SnSi3 [R3m], on the lattice of GeSi3 / SevenNet-0 (machine-learned potential) / Voigt–Reuss–Hill shear modulus 31.94 GPa / Young's modulus (Voigt–Reuss–Hill average) 87.62 GPa / elastic stiffness constant C11 163.0 GPa / elastic stiffness constant C12 93.25 GPa / elastic stiffness constant C13 89.00 GPa / elastic stiffness constant C33 155.2 GPa
HgSO4 [F-43m, no. 216] / r²SCAN+rVV10 (remark: without LO-TO splitting) / highest optical phonon frequency at Γ 1130 cm⁻¹
NaGaF4 [I-4m2] / PET-MAD-S 1.6 (machine-learned potential) / formation energy -2.84 eV/atom
As4S3Se3, two-dimensional (2D) nanosheet, +2% in-plane biaxial strain / PBE / ΔE vs. the undeformed cell 3.341 meV atom⁻¹ / average in-plane stress (tensile positive) 0.908 N/m